Calculated properties

With DFT-PBEsol, we obtain for Ni₇Zr [P6̄m2] a lowest optical phonon at the zone centre (negative if imaginary) of 114.0 cm⁻¹.
With DFT-HSE06, we obtain for TaYCdSrO₆ [F4̄3m] (same cell size and shape as SrMgYTaO₆) (remark: doubtful: two programs disagree under PBEsol) a mean electron mass of 0.67 electron masses.
With DFT-r2SCAN, we obtain for Fe₅Nb₄Ge [P4/mmm] an energy of formation of 0.05 eV per atom.
Calculations on CI₃F₃Ge [C2/m] with SOGGA11 yield a mean electron mass of 1.16 electron masses.
With PET-OMat-S (machine-learned potential), we obtain for NbAg₂LiSe₄ [P4̄2m] (remark: without LO-TO splitting) a top optical phonon of 365 cm⁻¹.
Calculations on FeCaSrBaSe₆ [P4₂/mmc] with DFT-PBEsol yield a volume of 25.7 Å³ per atom.
Calculations on Ti2Si [I4/mcm] (on the lattice of Ti2Ge) with PET-OMat-S (machine-learned potential) yield a shear modulus (Hill average) of 81.66 GPa, a Young's modulus (Hill average) of 197.5 GPa, an elastic constant C11 of 205.3 GPa, an elastic constant C12 of 86.51 GPa, an elastic constant C13 of 60.32 GPa and an elastic constant C33 of 196.5 GPa.
With SG4, we obtain for PbSi6CGe6 [R3m] (remark: doubtful) a density of states within about 0.4 eV of the Fermi level of 0.140 states/eV per atom.
Calculations on InGeTe₃ [P3̄1m] with rev-vdW-DF2 (remark: doubtful: the gap is so narrow that the bands may be inverted) yield a mean electron mass of 0.11 electron masses.
Calculations on ScCu2Zn [P4/mmm] with DFT-HSE06 yield a computed band gap of 0.00 eV.
Calculations on RhMo₃ [Pm3̄n] with DFT-HSE06 (remark: doubtful: it includes the strain energy of another functional's geometry) yield an energy of formation of 0.05 eV per atom.
Calculations on NiLiNa₂H₆ [Fm3̄m] with DFT-PBEsol yield a volume of 8.7 Å³ per atom.
With PBEsol+DMFT, we obtain for Zn₂Fe₂LaC [P4/mmm] a largest lasting moment of a d shell in the paramagnet of 0.765 μB, a largest instantaneous moment of a d shell of 1.929 μB and a mass enhancement of the quasiparticles of 1.817.
Calculations on SnIn₇Ba₂ [P4̄m2] (uniaxial strain ε = -1% along [110]) with DFT-r2SCAN (remark: doubtful) yield a density of states within about 0.2 eV of the Fermi level of 0.257 states/eV per atom.
With DFT-HSE06, we obtain for PtCs₂As₂ [Cmcm] (remark: doubtful: it includes the strain energy of another functional's geometry) an energy of formation of -0.64 eV per atom.
With DFT-HSE06, we obtain for AcLi₂NaP₂ [P3̄m1] (uniaxial strain ε = -1.6% along [0001]) a mean transverse strain of 0.312 %.
Calculations on HgCa₂O₃ [P3̄m1] with PBEsol+D3(BJ) (remark: doubtful: the cell is unstable against strain in DFT) yield a shear modulus (Hill average) of 32.79 GPa, a Young's modulus (Hill average) of 90.68 GPa, an elastic constant C11 of 208.5 GPa, an elastic constant C12 of 92.50 GPa, an elastic constant C13 of 91.77 GPa and an elastic constant C33 of 190.5 GPa.
Calculations on Co₄W₂Nb [I4mm] with WC yield a computed band gap of 0.00 eV.
Calculations on Ni2CuSn [Fm-3m] (-3% biaxial strain in the (111) plane) with PBEsol+DMFT yield a largest lasting moment of a d shell in the paramagnet of 0.049 μB, a largest instantaneous moment of a d shell of 0.924 μB and a mass enhancement of the quasiparticles of 1.241.
With DFT-r2SCAN, we obtain for Al₄Ga₃LiCa₂ [P4̄m2] a volume of 19.9 Å³ per atom.
Calculations on MnSeSN₃Cl₂ [P1̄] with r2SCANh yield a computed band gap of 1.04 eV.
With PET-MAD-S 1.6 (machine-learned potential), we obtain for Cd₂Pb₃S₃Te₂ [R3m] (+3% strain along [11̄00], no Poisson relaxation) an energy relative to the unstrained cell of 3.790 meV/atom and a uniaxial stress, positive in tension of 1.113 GPa.
With PET-OMat-S (machine-learned potential), we obtain for LaMn2SiGeC [P4mm] an energy of formation of -0.44 eV per atom.
With DFT-r2SCAN, we obtain for VTi₂WO₈ [P2/m] a lattice constant a of 4.642 Å, a lattice constant b of 2.943 Å, a lattice constant c of 9.362 Å, a density of 5.954 g/cm³, a mean distance to the nearest neighbour of 1.915 Å and a β of the conventional cell of 90.87 °.